Calculated properties

At the r²SCAN level, SnGe4Si in Imm2 (at 3 GPa) shows a computed E_g of 0.32 eV.
At the HISS level, RbMg₄SbBi₂ in P4/mmm shows a computed E_g of 1.44 eV.
According to DFT-LDA, half-Heusler VCoGe has a ν (Hill average) of 0.296, a longitudinal acoustic velocity (polycrystalline average) of 6.668 km s⁻¹, an aggregate shear-wave velocity V_S of 3.587 km s⁻¹ and a Debye temperature (elastic) of 505.1 K.
According to rVV10, PtSBr₂ in P2₁/m (+2% biaxial strain in the (100) plane, other dimensions held) (remark: without LO-TO splitting) has a highest optical phonon frequency at Γ of 353 cm⁻¹.
According to DFT-LDA, Sn₂Si₃Ge₅ in R3m has a heat of formation of 0.08 eV/atom.
According to HISS+SOC, BaFe₂PAs in Fmm2 has an average volume per atom of 18.2 Å^3/atom.
At the optB88-vdW level, Be₂Zn₂TeSe₃ in Pm (-2% biaxial strain in the (100) plane) shows a computed E_g of 1.24 eV.
At the r²SCAN level, MgCdZnSe₃ in Imm2 shows an ε(0) of 8.7.